Computed values

With MACE-MPA-0 (machine-learned potential), we obtain for AlGaScHf in Imma, #74 (remark: doubtful: the cell and its end members may not have kept one structure) an energy of mixing from Sc2GaAl and Hf2GaAl in the Cmmm structure of 24.09 meV/atom.